DFT results

We ran DFT-r2SCAN on Zr4N3 in C2/m and found that its ratio of the two largest principal plasma energies (smaller/larger) is 0.99, its solar absorptivity of a planar surface is 40 %, its daylight transmittance at a film thickness of 10 nm is 19 %, its plasmonic quality factor −ε1/ε2 at 633 nm is 0.00, its reflectance at 633 nm is 58 % and its absolute reflectance anisotropy between polarizations at 633 nm is 2 points.